{"formula": "AlHgCuTe3", "sg": "C222", "xc": "r2SCAN+rVV10", "D_calc [g/cm³]": 6.35, "energy above the convex hull of competing phases [meV atom⁻¹]": 10, "crystal binding energy relative to isolated atoms [eV per atom]": 3.00}
{"formula": "ZnGeAs2", "sg": "Pmc21", "experimental value": "ZnGeAs2 (chalcopyrite, I-42d): density 5.32 g/cm³", "xc": "r2SCAN", "D_calc [g/cm³]": 5.30, "energy above the convex hull of competing phases [meV atom⁻¹]": 26, "crystal binding energy relative to isolated atoms [eV per atom]": 2.98}
{"formula": "Au8Ni", "sg": "I4/mmm", "xc": "revTPSS", "D_calc [g/cm³]": 18.52, "DOS at EF [per eV per atom]": 0.35}
{"formula": "BaZr8Te9", "sg": "P-6m2", "xc": "r2SCAN", "D_calc [g/cm³]": 7.23, "energy above the convex hull of competing phases [meV atom⁻¹]": 94, "crystal binding energy relative to isolated atoms [eV per atom]": 4.84, "DOS at EF [per eV per atom]": 0.25}